DFT results

Compound  Theory  Remark  Between-site standard deviation of E_OH − E_hydride (charge state -1, OH adjacent to two trapped electrons) [eV]
H interstitial defect in a low-density amorphous InGaZnO4 network (5.53 g cm⁻³)  r²SCAN  a learned potential made the glass; not checked against measurements; some of its traps are shallow in r2SCAN, and may ionise in a larger cell  0.30